DFT results

Cu3As (space group Pmmn); DFT-r2SCAN; interband contribution to ε$_{2}$ at 3 eV 15; interband contribution to ε$_{2}$ at 5 eV 7.7
tetragonal ordered Ba$_{0.5}$Ca$_{0.5}$RuSi (space group P4mm, No. 99); DFT-r2SCAN; interband contribution to ε$_{2}$ at 0.5 eV 21; interband contribution to ε$_{2}$ at 0.75 eV 27; interband contribution to ε$_{2}$ at 1 eV 21; interband contribution to ε$_{2}$ at 1.25 eV 14; interband contribution to ε$_{2}$ at 1.5 eV 16; interband contribution to ε$_{2}$ at 2 eV 11
tetragonal Cd1 Cs2 F5 (space group P4/mmm, No. 123); DFT-r2SCAN; interband contribution to ε$_{2}$ at 0.5 eV 0.00; interband contribution to ε$_{2}$ at 0.75 eV 0.00; interband contribution to ε$_{2}$ at 1 eV 0.00; interband contribution to ε$_{2}$ at 1.25 eV 0.22; interband contribution to ε$_{2}$ at 1.5 eV 2.6; interband contribution to ε$_{2}$ at 2 eV 0.38
tetragonal In4 Li1 Zr3 (space group P4/mmm, No. 123); DFT-r2SCAN; interband contribution to ε$_{2}$ at 0.5 eV 20; interband contribution to ε$_{2}$ at 0.75 eV 26; interband contribution to ε$_{2}$ at 1 eV 23; interband contribution to ε$_{2}$ at 1.25 eV 22; interband contribution to ε$_{2}$ at 1.5 eV 22; interband contribution to ε$_{2}$ at 2 eV 19
monoclinic Al1 Ca2 Zn3 (space group Cm, No. 8); DFT-r2SCAN; interband contribution to ε$_{2}$ at 0.5 eV 58; interband contribution to ε$_{2}$ at 0.75 eV 49; interband contribution to ε$_{2}$ at 1 eV 43; interband contribution to ε$_{2}$ at 1.25 eV 30; interband contribution to ε$_{2}$ at 1.5 eV 28; interband contribution to ε$_{2}$ at 2 eV 23
monoclinic Ba3 Ga4 Ge2 (space group C2/m, No. 12); DFT-r2SCAN; interband contribution to ε$_{2}$ at 0.5 eV 26; interband contribution to ε$_{2}$ at 0.75 eV 13; interband contribution to ε$_{2}$ at 1 eV 13; interband contribution to ε$_{2}$ at 1.25 eV 10; interband contribution to ε$_{2}$ at 1.5 eV 11; interband contribution to ε$_{2}$ at 2 eV 17
cubic Ag1 Cr4 Mn1 S8 (space group F-43m, No. 216); DFT-r2SCAN; interband contribution to ε$_{2}$ at 3 eV 7.0; interband contribution to ε$_{2}$ at 5 eV 6.5
hexagonal Al1 C1 Nb1 Ti1 (space group P-6m2, No. 187); DFT-r2SCAN; interband contribution to ε$_{2}$ at 0.5 eV 32; interband contribution to ε$_{2}$ at 0.75 eV 36; interband contribution to ε$_{2}$ at 1 eV 33; interband contribution to ε$_{2}$ at 1.25 eV 30; interband contribution to ε$_{2}$ at 1.5 eV 22; interband contribution to ε$_{2}$ at 2 eV 15